Simulation summary

According to r2SCAN+rVV10, the reaction O-H* + WCl5 → O-WCl4* + HCl (first ligand exchange) on SiO$_2$(101) surface (α-cristobalite) bearing 4.9 OH/nm² as single silanols (A = 1.63 nm² per surface cell) (remark: not checked against measurements) has a ΔE$_{rxn}$ from the separated reactants to the separated products of -0.63 eV, a reaction energy excluding product desorption (separated reactants to adsorbed products) of -1.20 eV and an energy of desorption of the gaseous product of 0.58 eV.
At the r2SCAN with semicore states level, an O atom (bonded to 1 Ga and 2 Zn at 1.83 to 1.96 Å) in amorphous Ga-Zn oxide (Ga:Zn = 1:1) (defect-free, quenched sample 2) (remark: such values missed their lab check; a learned potential made the glass) shows a ¹⁷O quadrupolar coupling constant C_Q of 5.50 MHz.
At the r²SCAN level, Si at the Cu Σ3 (112)[1-10] symmetric tilt GB (fcc) (solute concentration at the boundary of 1 atom/0.63 nm²) (remark: not checked against measurements) shows a free-surface segregation energy, ΔE$_{seg}$^FS, relative to substitutional solute in bulk Cu, with the solute where cleavage leaves it (negative = segregation favored) of -0.41 eV.
At the RPBE//r2SCAN+rVV10 level, the reaction O-H* + RuO4 → O* and (RuO4·H)* on disordered RuO2 layer on Ru(0001), with 3.8 OH per nm² (a model of ruthenium's native oxide) (1.57 nm² cell) (remark: r2SCAN+rVV10 missed its lab check on barriers; its electronic state is in doubt; one patch of a glass that a learned potential made; other bonds change too) shows an apparent activation energy relative to the separated reactants of 1.59 eV.
At the rev-vdW-DF2 level, the reaction Al(CH3CH(CH2)CH3)2(Cp)* → Al(CH3CH(CH2)CH3)(Cp)* + CH3CH(CH2)CH3* on Al-terminated θ-CuAl2(001) shows a transition-state Al–C bond length for the bond being broken of 2.58 Å, an imaginary frequency of the transition state (magnitude, rigid slab) of 53 cm⁻¹, a net Bader charge of the adsorbate at the transition state of -1.23 e and a ZPE correction to the forward barrier of 0.03 eV.
According to r2SCAN+rVV10, wurtzite Ga0.75Sc0.25N with Lu on 8.33% of the cation sites (stress-free, one quasi-random Ga32Sc12Lu4N48 cell, single domain) (remark: not checked against measurements) has an e$_{33}$ of 1.90 C m⁻², an e$_{31}$ of -0.56 C m⁻², an e$_{15}$ of -0.27 C m⁻² and a piezoelectric modulus e$_{31}$,f of a laterally clamped film of -1.59 C m⁻².
At the r2SCAN on r2SCAN+rVV10 geometries level, a surface Ga atom (bonded to 3 N, and to O of the adsorbate; 0.1 Å above the adsorbate-free surface's top heavy atom) beside reacted MeOH (split into CH3O (on Ga) and H (on N)) on bare GaN(10-10) (coverage 1.01 per nm²) (remark: other products may be lower) shows a Bader effective charge of gallium in the ground state of 1.71 e and a q$_{Bader}$(Ga) with the core hole (hole charge included) of 2.05 e.
According to r²SCAN, wz-ZnO with Mg on 50% of all cation sites, ordered into alternate cation layers along c (no applied stress or strain, Zn$_{24}$Mg$_{24}$O$_{48}$ cell, mono-domain) (remark: not checked against measurements) has an elastic stiffness constant C$_{11}$ of 208 GPa, an elastic stiffness constant C$_{12}$ of 116 GPa, an elastic stiffness constant C$_{13}$ of 102 GPa, an elastic stiffness constant C$_{33}$ of 181 GPa and an elastic stiffness constant C$_{44}$ of 47 GPa.
According to r2SCAN ΔSCF on HSE06 geometries, an O atom (bonded to 3 Zn at 1.92 to 2.22 Å and 1 Hf at 2.17 Å; 3.3 Å from the defect's centre; 1.2 Å into the amorphous InGaZn4O7 from the interface) at an O vacancy with added 2 H (charge +2; 0.1 Å into the amorphous InGaZn4O7 from the interface) in a stack of non-crystalline HfO$_2$ layer over a non-crystalline InGaZn$_4$O$_7$ underlayer (remark: atoms' shifts narrowly missed their lab check; one small model of the interface; includes a wider rearrangement of the stack) has an O 1s BE shift (reference: mean peak position inside the amorphous InGaZn$_4$O$_7$, defect absent) of 0.30 eV.
At the DD-PBE0 on HSE06 geometries level, interstitial Ta in monoclinic HfO2 [P21/c] (charge +2, spin 1/2, about C1 symmetry, nucleus: O with 4 Hf at 2.13 to 2.25 Å, 3.37 Å from the atom with the most spin) shows a Fermi contact hyperfine coupling a$_{iso}$ of ¹⁷O of -10.8 MHz, an anisotropic ¹⁷O hyperfine coupling constant b (A∥ = a + 2b) of -2.57 MHz, a ¹⁷O NQCC of -0.92 MHz and a spin density integrated over the atom's Voronoi cell of 0.036 electrons.
According to DD-PBE0, an O$_2$_i molecule in a-In-Ga-Zn-O at an In:Ga:Zn atomic ratio of 2:3:1 (void-edge site that at charge 0 holds triplet O$_2$ bound end-on to In, O–In = 2.56 Å, distal O not bonded to a metal) (remark: a learned potential made the glass; not checked against measurements, and a related check on crystals missed; one site in one model) has an effective Hubbard correlation energy U of the defect of -0.21 eV.
According to optB88-vdW//PBE0-D3(BJ), the gas-phase reaction Al(CH3CH(CH2)CH3)Br2 → AlHBr2 + CH3C(CH2)CH3 (remark: the same calculation in ωB97M-V missed its lab check on main-group barriers; the saddle lies below the separated products) has an activation enthalpy at 298 K (one step) of 98.4 kJ/mol.
According to HSE06 on r2SCAN geometries, a Zn atom (bonded to 4 O; 3.98 Å from the defect) at an O vacancy (charge 0; the missing O was bonded to 3 In; nearest metals In at 1.8 Å, In at 2.0 Å, In at 2.6 Å, Ga at 3.4 Å and Ga at 4.0 Å) in amorphous phase of In-Ga-Zn-O with 1:2:1 cation stoichiometry (remark: such values missed their lab check; a learned potential made the glass; includes a lasting rearrangement of the glass) has a ⁶⁷Zn quadrupole coupling constant (C_Q) of -25.7 MHz.
According to PBE0-D3(BJ), the gas-phase reaction Si(iBu)(NMe2)3 → SiH(NMe2)3 + Me2C=CH2 (remark: not checked against measurements) has a reaction enthalpy change, ΔH$_{rxn}$ (298 K) of 114.4 kJ/mol and a reaction entropy at a temperature of 298 K and a pressure of 1 bar of 185 J/(mol K).
According to GGA-PBEsol, the band of the Hf-Cl stretch of Cl bonded to Hf (one mode per cell) at the reacting site after the step HfCl4 → HfCl3* + Cl* on adsorbate-free (0001) surface of the α polymorph of Al$_2$O$_3$ (in-plane cell area of 1.4 nm²) (remark: such values missed their lab check in r2SCAN+rVV10; the product may have lower forms; less sure, as it couples to atoms that were held) has a harmonic vibrational wavenumber ν̃ of 375 cm⁻¹.
At the r2SCAN with HSE06 band edges level, the point defect Ta$_{Ti}$ in rutile titanium dioxide (chemical potentials referenced to the elemental phases) (remark: not checked against measurements) shows an E$_{form}$ (E$_F$ at midgap) of -0.57 eV and a thermodynamically stable charge state at E$_F$ = E$_{VBM}$ + E$_g$/2 of 1 e.